germanium(1 1 1) surface, H-terminated 16.6 Å slab; r2SCAN (remark: doubtful: it includes the strain energy of another functional's geometry); γ (relative to bulk and molecular H2) 0.289 J m⁻²
orthorhombic SiGe(0 1 0) surface (Pmm2), H-terminated 5.9 Å slab; rVV10 (remark: doubtful: it includes the strain energy of another functional's geometry); γ (relative to bulk and molecular H2) 0.363 J m⁻²
zinc-blende carborundum(1 1 0) surface, H-terminated 10.8 Å slab; PBE+D3(BJ); γ (relative to bulk and molecular H2) 0.198 J m⁻²